Simulation summary

- NO on the Ge(100)-(2×1):H surface, one H on every dimer atom, molecularly adsorbed at 0.78 per nm²: r2SCAN+rVV10 (remark: at best metastable, as a reacted form is lower in r2SCAN+rVV10) deformation energy of the surface 0.00 eV, deformation energy of the adsorbate 0.00 eV, interaction energy of the deformed adsorbate and surface -0.23 eV, nonlocal dispersion term of the adsorption energy -0.13 eV, zero-point energy change on adsorption 0.02 eV, highest harmonic wavenumber of the adsorbate 1854 cm-1
- amorphous In-Ga-Zn-O (In:Ga:Zn = 1:4:1), O atom (neighbours Ga at 1.87 Å (which has 4 O), Zn at 1.93 Å (4 O), In at 2.23 Å (6 O); 1.43 Å from the defect) at an O vacancy (charge +2; the missing O was bonded to 2 Ga and 1 Zn; nearest metals Zn at 2.0 Å, Ga at 2.3 Å, Ga at 2.6 Å, In at 3.0 Å and Ga at 3.7 Å), spectrum broadened by 1 eV, photon energies calibrated using the experimental ZnO peak: r2SCAN with half a core hole (remark: such values missed their lab check; a learned potential made the glass; includes a lasting rearrangement of the glass) onset of the O K-edge absorption (where the cross-section reaches 0.25 Mb) 531.92 eV, centroid of the O K-edge absorption (over 528 to 548 eV) 538.34 eV, peak energy of the O K-edge absorption (1st of 3 peaks) 535.2 eV, peak energy of the O K-edge absorption (2nd of 3 peaks) 537.1 eV, peak energy of the O K-edge absorption (3rd of 3 peaks) 545.1 eV
- ZnO(10-10) (wurtzite), hydroxylated, with 3.0 terminal OH/nm², 3.0 bridging OH/nm² and 3.0 H2O/nm², surface Zn atom (bonded to 3 O, and to Cl of the adsorbate; 1.6 Å below the adsorbate-free surface's top heavy atom) beside reacted MoO2Cl2 (split into ClHMoO3 (with OH from the slab, with no bond to the surface) and Cl (on Zn)), coverage = 0.75/nm2: HSE06 ΔSCF on r2SCAN+rVV10 geometries (remark: its lab check passed, but had no case like this; its calibration, in a metal, may not carry over; other products may be lower) core-level Zn 2p3/2 binding energy (from the vacuum level of the adsorbate-free surface, calibrated to one measured line) 1026.44 eV
- hydroxylated β-Ga2O3(010), with 5.8 terminal OH and 5.8 bridging OH per nm², reaction O-GaMe2* + OH → O-GaMe(OH)* + Me (ligand's substitution by a radical; following O-H* + GaMe3 → O-GaMe2* + CH4; the grafted Ga is bonded to one O and one OH of the surface), 1.37 nm² cell: RPBE//r2SCAN+rVV10 (remark: not checked against measurements) reaction energy (from the separated reactants to the separated products) -1.53 eV, reaction energy (from the separated reactants to the separated products, at the best site found) -2.00 eV, reaction energy (from the separated reactants to the adsorbed products, before desorption) -1.42 eV, desorption energy of the gaseous product -0.11 eV